DFT results

| Compound | Space group | Method | Result |
|---|---|---|---|
| Sn₂Sr₂BaNa₂ | R3̄m | DFT (r2SCAN) | field gradient Vzz (Na) 1.61 ×10²¹ V/m²; field gradient's asymmetry (Na) 0.00; quadrupole coupling size (Na) 4.05 MHz; highest NQR line (Na) 2.03 MHz; field gradient Vzz (Ba) 2.69 ×10²¹ V/m²; field gradient's asymmetry (Ba) 0.00 |
| Rb₅CsBr₆ | C2/m | r2SCAN with spin–orbit coupling | r2SCAN gap with the coupling 4.80 eV |